[MS1] Al2 C4 Mo3 Nb3 [No. 156]: electronic density of states near the Fermi level (within about 0.4 eV) = 0.542 states/eV per atom
[r2SCAN+rVV10] Al2 Zn1 Zr1 [No. 65]: electronic density of states near the Fermi level (within about 0.4 eV) = 0.247 states/eV per atom
[AM05] CdTe5 [P2/m]: electronic density of states near the Fermi level (within about 0.4 eV) = 0.450 states/eV per atom
[GGA-PBEsol] hexagonal ZrO: electronic density of states near the Fermi level (within about 0.4 eV) = 0.109 states/eV per atom, frequency of the highest optical mode at Γ in the computed cell = 534.3 cm⁻¹
[HSE06] Co1 Fe1 Ni2 [No. 123]: electronic density of states near the Fermi level (within about 0.4 eV) = 0.346 states/eV per atom, spin polarisation in the vicinity of the Fermi level = -34.83 %, highest spin magnetic moment among all atomic sites = 3.351 Bohr magnetons
[HSE06] Au1 Ni1 Sn2 [No. 164]: electronic density of states near the Fermi level (within about 0.4 eV) = 0.349 states/eV per atom, frequency of the highest optical mode at Γ in the computed cell = 218.5 cm⁻¹, energy relative to the composition-weighted average of AuSn and NiSn in their P63/mmc forms = -30.68 meV atom⁻¹
[r²SCAN] Ca2IrRhAg [Cm]: electronic density of states near the Fermi level (within about 0.4 eV) = 0.615 states/eV per atom, frequency of the highest optical mode at Γ in the computed cell = 237.9 cm⁻¹, energy relative to the composition-weighted average of Ca₂Rh₂Ag and Ca₂Ir₂Ag in their Immm forms = 16.09 meV atom⁻¹
[r²SCAN] Ga1 Gd3 O1 [No. 115]: electronic density of states near the Fermi level (within about 0.4 eV) = 0.540 states/eV per atom, Hill-averaged shear modulus GH = 46.64 GPa, VRH Young's modulus = 118.3 GPa, elastic modulus C11 = 160.6 GPa, elastic modulus C12 = 43.69 GPa, elastic modulus C13 = 49.92 GPa
[GGA-PBEsol] ordered WSi₀.₇₅Ge₁.₂₅ [No. 44], at 15 GPa: electronic density of states near the Fermi level (within about 0.4 eV) = 0.188 states/eV per atom
[GGA-PBEsol] Ir1 Rh2 Ti1 [No. 123]: electronic density of states near the Fermi level (within about 0.4 eV) = 0.829 states/eV per atom, frequency of the highest optical mode at Γ in the computed cell = 268.4 cm⁻¹
[GGA-PBEsol] ScTiZr6Cu4 [I4mm], -1.2% biaxial strain in the (001) plane: electronic density of states near the Fermi level (within about 0.4 eV) = 0.737 states/eV per atom, total energy per atom referenced to zero strain = 2.042 meV atom⁻¹, mean biaxial stress (tension positive) = -1.468 GPa
[r2SCAN+D3(BJ)] ScV3B8 [P6/mmm]: electronic density of states near the Fermi level (within about 0.4 eV) = 0.287 states/eV per atom
[GGA-PBEsol] C4 Mo3 Nb5 [No. 8]: electronic density of states near the Fermi level (within about 0.4 eV) = 0.431 states/eV per atom, Hill-averaged shear modulus GH = 138.8 GPa, VRH Young's modulus = 351.2 GPa, frequency of the highest optical mode at Γ in the computed cell = 675.8 cm⁻¹, energy relative to the composition-weighted average of CMo₂ and CNb₂ in their P3̄m1 forms = -29.36 meV atom⁻¹, polycrystalline Poisson's ratio ν (Hill average) = 0.265
[optPBE-vdW] ordered Mo₁.₅W₀.₅IrNi [No. 42]: electronic density of states near the Fermi level (within about 0.4 eV) = 0.790 states/eV per atom, energy relative to the composition-weighted average of Mo₂IrNi and W₂IrNi in their Pmmm forms = -2.000 meV atom⁻¹
[HSE06] P1 Te1 Y2 [No. 12]: electronic density of states near the Fermi level (within about 0.4 eV) = 0.305 states/eV per atom
[HSE06] ordered Hf₁.₅Zr₀.₅VN₃ [No. 187], on the lattice of Hf3ZrNb2N6: electronic density of states near the Fermi level (within about 0.4 eV) = 0.373 states/eV per atom